formula, symmetry, system, method, remark, result
triclinic bismuth tantalate, "P-1, #2", -, a fit to the RPA's screening (on r2SCAN's bands), -, screening wave vector 1.36 Å⁻¹
monoclinic Cu2Al2Te3Se, "C2, #5", face: (1 1 0), a search for surface states (r2SCAN+rVV10), may differ on a face or cut of like energy, computed electronic gap of the surface 1.41 eV
trigonal LiScSeS(10-12), "P3m1, #156", -, r2SCAN+rVV10, -, surface energy per unit area 0.60 J/m²
cubic ordered In0.125Ga0.875As, "F-43m, #216", -, HSE, -, computed VBM–CBM gap 1.00 eV
cubic Mg7Sc16SbO32, "P-43m, #215", -, r2SCAN0, -, magnetic moment per atom 0.00 Bohr magnetons per atom
hexagonal Cr3AlC2, "P-6m2, #187", neutral missing Al atom, r²SCAN, -, total magnetic moment change ΔM upon vacancy formation 1.47 μ_B
tetragonal CsK2PdF5(1 0 0), "P4/mbm, #127", -, r2SCAN+rVV10, about 1.0 eV more on a face of like energy, electron affinity (semilocal DFT) 2.84 eV; semilocal IP 5.62 eV
inverse spinel magnesium ferrite, "Imma, #74", -, HSE, -, computed VBM–CBM gap 2.72 eV
U3NbC4, P2/c, -, r2SCAN+rVV10, -, E_f -0.38 eV per atom
TiMn2Ga5, I4/mmm, -, r²SCAN, -, magnetic moment per atom 0.75 Bohr magnetons per atom
Li2HgSiO4, I-42m, -, "the study of doping limits (r2SCAN, against HSE06's band edges)", -, n-type doping limit below the conduction band minimum 0.57 eV; p-type doping limit relative to the valence band maximum 0.69 eV
orthorhombic Er3Cu4Ge4(1 2 1), "Immm, #71", -, r²SCAN, -, work function Φ 4.06 eV